gaseous Zr(MeCp)(OMe), name: methoxo(methylcyclopentadienyl)zirconium by CCSD(T)//ωB97X-D3(BJ) (remark: not checked against measurements; a ground state's spin is unsure; spin-contaminated) => EA_adiab 0.48 eV, vertical photodetachment energy of the anion 0.48 eV
gaseous V(NtBu)I3, name: (tert-butylimido)triiodovanadium by B2GP-PLYP-D3(BJ)//ωB97X-D3(BJ) (remark: not checked against measurements; the double hybrid and the other functionals disagree; spin-contaminated) => EA_adiab 1.52 eV
gaseous TaOI, name: iodooxotantalum by PBE0-D3(BJ)//ωB97X-D3(BJ) (remark: not checked against measurements; a ground state's spin is unsure; lacks much of the ion's spin-orbit lowering) => EA_adiab 1.78 eV
gaseous NbHEt2, name: diethylhydridoniobium by ωB97M-V//ωB97X-D3(BJ) (remark: not checked against measurements) => adiabatic EA (anion rearranges during geometry optimization) 0.48 eV
gaseous Mn(NH2)(CO)3, name: amidotricarbonylmanganese by r²SCAN-D4//ωB97X-D3(BJ) (remark: not checked against measurements; the double hybrid and the other functionals disagree) => EA_adiab 1.84 eV, vertical photodetachment energy of the anion 2.12 eV
gaseous InCp2, name: bis(cyclopentadienyl)indium by ωB97M-V//ωB97X-D3(BJ) (remark: not checked against measurements) => EA_adiab 2.96 eV
gaseous Cr(CO)2, name: dicarbonylchromium by CCSD(T)//ωB97X-D3(BJ) (remark: a ground state's spin is unsure) => EA_adiab 0.77 eV
gaseous Mo(EtCp)(CO)2, name: dicarbonyl(ethylcyclopentadienyl)molybdenum by r²SCAN-D4//ωB97X-D3(BJ) => EA_adiab 1.63 eV